Calculations on CoIn2 (Fddd) with MS0 (remark: doubtful: the average over energy may be far from the value at the Fermi level itself, and can even change the other way) yield a density of states N(E) averaged over approximately EF ± 0.4 eV of 0.782 states/eV per atom.
With r2SCAN, we obtain for Zn7CuO8 (P4/mmm) (-1% biaxial strain in the (110) plane) a density of states N(E) averaged over approximately EF ± 0.4 eV of 0.067 states/eV per atom, a spin polarisation in the vicinity of the Fermi level of -80.87 %, a largest local spin magnetic moment μ_spin of 0.648 Bohr magnetons, a total energy per atom referenced to zero strain of 1.862 meV per atom and an avg. in-plane stress (+ = tension) of -3.136 GPa.
Calculations on O9 Sr3 Ta2 Ti1 (P-3m1, no. 164) (-0.8% uniaxial deformation along [11-20]) with r²SCAN+D3(BJ) yield a density of states N(E) averaged over approximately EF ± 0.4 eV of 0.225 states/eV per atom, a total energy per atom referenced to zero strain of 0.607 meV per atom and an axial stress under uniaxial loading (tensile positive) of -1.935 GPa.
Calculations on Mo2 O7 V2 (C2/m, no. 12) with PBEsol yield a density of states N(E) averaged over approximately EF ± 0.4 eV of 0.550 states/eV per atom, a spin polarisation in the vicinity of the Fermi level of 77.63 % and a largest local spin magnetic moment μ_spin of 1.781 Bohr magnetons.
Calculations on Cr2 Hf3 In3 (Immm, no. 71) (ferromagnetic) with PBEsol yield a density of states N(E) averaged over approximately EF ± 0.4 eV of 0.876 states/eV per atom, a spin polarisation in the vicinity of the Fermi level of -17.82 % and a largest local spin magnetic moment μ_spin of 2.050 Bohr magnetons.
With PBEsol, we obtain for Ni2Pd4Au3In3 (P3m1) (on the lattice of Ni2Pd4Cu3In3) a density of states N(E) averaged over approximately EF ± 0.4 eV of 0.501 states/eV per atom.
With r2SCAN, we obtain for Ba4 Cd1 Sn8 Tl1 Zn6 (I-42m, no. 121) a density of states N(E) averaged over approximately EF ± 0.4 eV of 0.270 states/eV per atom.
With r2SCAN, we obtain for Mo1 Ta11 (Cmmm, no. 65) a density of states N(E) averaged over approximately EF ± 0.4 eV of 1.165 states/eV per atom.
With r2SCAN, we obtain for Ag2 Cu4 Ni3 Sn3 (P3m1, no. 156) a density of states N(E) averaged over approximately EF ± 0.4 eV of 0.379 states/eV per atom.
With HSE06, we obtain for C4 Ge2 Pb3 Sn3 (Pmm2, no. 25) (-2% uniaxial deformation along [100]) a density of states N(E) averaged over approximately EF ± 0.4 eV of 0.101 states/eV per atom.
With r2SCAN, we obtain for Al1 In7 Sb8 (Pmm2, no. 25) (remark: doubtful) a density of states N(E) averaged over approximately EF ± 0.4 eV of 0.402 states/eV per atom.
With LDA, we obtain for NiIn5 (I4/mcm) (-1.5% biaxial strain in the (001) plane) a density of states N(E) averaged over approximately EF ± 0.4 eV of 0.372 states/eV per atom.